First-principles data

With LAK on r²SCAN geometries, we obtain for an In atom (bonded to 5 O at 2.07 to 2.31 Å) in melt-quenched amorphous InGaZnO$_{4}$ (quench rate 270 K/ps) (defect-free, quenched sample 8) (remark: such values missed their lab check, which had only other elements; a learned potential made the glass) a C_Q(¹¹⁵In) of 187 MHz.